First-principles data

compound  system  method  remark  activation barrier [eV]
clean Cu(111) surface  reaction C5H9O2* → C5H9O* + O* at a full inhibitor layer of pivalic acid (bound by tBuCOOH → C5H9O2* + ½ H2; 3.4 per nm²), simulation cell cross-section 1.48 nm²  optB88-vdW//r2SCAN+rVV10  r2SCAN+rVV10 missed its lab check on layers' densities and losses  1.86